compound; space group; case; theory; result; expt.
Pb7O(BO3)(CO3)3(OH)3; #186; -; HSE06 hybrid DFT; calculated min. direct gap 4.60 eV; -
GaAl(BO3)2; R-3; -; HSE06 hybrid DFT; calculated energy gap 7.1 eV; -
GaAsO4; #63; -; HSE06 hybrid DFT; heat of formation -1.5 eV atom⁻¹; GaAsO4 (P3121): formation enthalpy -240.6 kcal/mol (298 K)
TaNbNF7; #46; -; r²SCAN+D4; cell volume per atom 15 A^3/atom; -
Pt4Zn3Ge5; #215; -; r2SCAN meta-GGA; "logarithmic average phonon frequency ω_log 7.5 meV; clean-limit London penetration depth (r2SCAN) 49 nm; coherence length ξ of the defect-free superconductor calculated with the r2SCAN functional 155 nm; Fermi-surface variation of the superconducting energy gap Δ calculated with r2SCAN 23 %; r2SCAN product λ⟨ω²⟩ of EPC constant and mean square phonon frequency 124 meV²"; -
2H-YCuO2; #194; -; DD-r²SCANH with spin-orbit coupling; excess of the smallest direct bandgap over the fundamental bandgap at the DD-r2SCANH level 0.11 eV; -
LiSr2(BO3)F2; #113; -; r2SCAN meta-GGA; optical dielectric constant calculated with r2SCAN 2.73; -
MnF4; #33; -; r²SCAN+U; "theoretical density 2.10 g cm⁻³; energy relative to the most stable decomposition products 22 meV atom⁻¹"; -
AgAl2AsTe2; #119; -; r²SCAN+rVV10; net magnetic moment μ 0.0 μB/atom; -
Au3TaTe4; #215; -; r²SCAN+rVV10; "B_0 32 GPa; modulus of rigidity (G) 18 GPa; elastic modulus 45 GPa"; -
Co2AsO6; P312; -; r2SCAN meta-GGA; "theoretical density 5.76 g cm⁻³; cohesive energy E_c 4.43 eV atom⁻¹; electronic DOS g(E_F) 0.417 per eV per atom"; -
VMnCo2; #225; -; r2SCAN meta-GGA; calculated energy gap 0.0 eV; -
NiPdInSb; #156; -; r2SCAN meta-GGA; "theoretical density 8.96 g cm⁻³; cohesive energy E_c 3.77 eV atom⁻¹; electronic DOS g(E_F) 0.485 per eV per atom"; -
SrZn2As2; P-3m1; -; HSE06 hybrid DFT; calculated min. direct gap 1.15 eV; -
Na3AgHf2O6; C2/m; temperature: 300; Boltzmann equation in PET-MAD, on a structure that the potential relaxed and DFT didn't; "average κ_L at 300 K (MLIP, BTE) 1.98 W m-1 K-1; largest principal value of the lattice thermal conductivity tensor at 300 K (machine learning interatomic potential, phonon BTE) 2.51 W m-1 K-1; MLIP-BTE phonon thermal conductivity at 300 K, minimised over all directions 1.38 W m-1 K-1; lattice thermal conductivity anisotropy ratio κ_max/κ_min at 300 K (BTE, machine-learned potential) 1.81; orientation-averaged phonon thermal conductivity at 300 K excluding phonon-isotope scattering (BTE with MLIP force constants) 1.98 W m-1 K-1; mean relative phonon linewidth at 300 K (BTE, machine-learning potential) 5.5 %"; -
Sr3UO6; #14; temperature: 300; r2SCAN meta-GGA; "r2SCAN BTE 4ph share of heat-carrying phonon scattering at T = 300 K 25 %; MFP below which phonons contribute 50% of κ_lat at 300 K (r²SCAN, BTE) 10.1 nm"; -
B5H9; #107; -; r²SCAN+rVV10; heat of formation 0.0 eV atom⁻¹; -
Pd2Bi2Sb; #160; -; r2SCAN meta-GGA; "theoretical density 10.11 g cm⁻³; energy relative to the most stable decomposition products 29 meV atom⁻¹; cohesive energy E_c 3.32 eV atom⁻¹; electronic DOS g(E_F) 0.35 per eV per atom"; -
1T-Sc2CCl2; -; -; the Bethe-Salpeter equation (on r²SCAN's bands); "Bethe-Salpeter binding energy E_b of the first singlet exciton 0.314 eV; first bright exciton energy above S_1 8 meV; total oscillator strength f_tot of the first bright exciton 3.02 per nm³; oscillator strength f of the lowest-energy bright exciton, maximized over light polarization 4.5 per nm³; exciton singlet–triplet splitting 35.7 meV"; -
Sr3WP4; #217; -; GGA-PBE; cell volume per atom 26 A^3/atom; -
KB2PO6; #9; -; r²SCAN+rVV10; net magnetic moment μ 0.0 μB/atom; -
Sn2OClF; Cmme; -; r²SCAN+rVV10; calculated min. direct gap 2.10 eV; -
HfZrCu; #69; -; a learned potential, on a structure that the potential relaxed and DFT didn't; "equilibrium volume V_0 from ML force field relaxation only (no DFT relaxation) 18.66 A^3/atom; formation energy from a machine-learning potential on its own relaxed structure without DFT relaxation -0.083 eV atom⁻¹; MLP-predicted formation energy with respect to competing phases for a structure relaxed by the MLP only, without DFT 51 meV atom⁻¹"; -
CsInSBr2; #26; -; r²SCAN+rVV10; heat of formation -1.3 eV atom⁻¹; -